DFT results

Q: What does r2SCAN+rVV10 give for Ni$_2$GeTe$_5$ [R$\bar{3}$m]?
A: The mass per unit volume is 7.14 g cm⁻³, the energy above the lowest-energy combination of other phases is 17 meV per atom, the cohesive energy is 3.48 eV per atom and the density of states at the Fermi energy is 0.43 per eV per atom.

Q: What does r2SCAN+U give for calcium iron scandium oxide (CaFeScO$_4$) [P4$_1$22]?
A: The ΔH$_f$ is -2.9 eV per atom.

Q: What does r2SCAN+rVV10 give for ScSbF$_6$ [Pc]?
A: The volume per atom is 13 Å³/atom.

Task: estimate the r2SCAN+rVV10 result for bismuth gallium zirconium oxide (BiGaZrO$_5$) [C2].
Answer: ΔH$_f$ -2.5 eV per atom

Task: estimate the r2SCAN+rVV10 result for Zr(HPO$_4$)F$_2$ [P2].
Answer: magnetic moment per atom 0.0 μ_B/atom

Q: What does r2SCAN+rVV10 give for Zn$_3$Sb$_2$P$_4$ [P2$_1$/c] (spin-restricted)?
A: The mass per unit volume is 4.54 g cm⁻³ and the cohesive energy is 2.95 eV per atom.

Q: What does r2SCAN+rVV10 give for NiGaSbS$_4$ [P2/m]?
A: The mass per unit volume is 4.14 g cm⁻³, the energy above the lowest-energy combination of other phases is 18 meV per atom and the cohesive energy is 3.84 eV per atom.

Task: estimate the r2SCAN+rVV10 result for Fe2NbSb [P3m1] (remark: the magnetic order is undecided).
Answer: magnetic moment per atom 0.7 μ_B/atom

Q: What does r2SCAN+U give for calcium copper iron oxide (Ca$_3$CuFe$_2$O$_7$) [Pmc2$_1$]?
A: The G is 55 GPa and the elastic modulus (E) is 144 GPa.

Task: estimate the DFT (r2SCAN) result for the (311) surface of CuRh2Se4 [Fd-3m].
Answer: surface energy 0.8 J m⁻²

Q: What does DFT (r2SCAN) give for La4O5 [P-3m1] (remark: the magnetic order is undecided)?
A: The magnetic moment per atom is 0.0 μ_B/atom.

Task: estimate the DFT (r2SCAN) result for LaAl4Si3 [P-3m1].
Answer: volume per atom 21 Å³/atom

Task: estimate the DFT (r2SCAN) result for strontium copper oxide (Sr$_2$Cu$_2$O$_5$) [Pbam].
Answer: volume per atom 12 Å³/atom

Task: estimate the r2SCAN+DMFT at 600 K, paramagnetic result for NaVSe2 [R-3m] (double counting: following, bands: r2scan, kelvin: 600).
Answer: max. long-lived local moment m$_z$ (DMFT, PM phase) 2.06 Bohr magnetons and max. local √⟨m_z²⟩ (DMFT) 2.34 Bohr magnetons

Task: estimate the DFT (r2SCAN) result for Sc3AlN4 [P-43m].
Answer: ΔH$_f$ -1.7 eV per atom

Task: estimate the r2SCAN+rVV10 result for Mn$_2$TeCl$_2$ [P6$_3$/mmc].
Answer: volume per atom 23 Å³/atom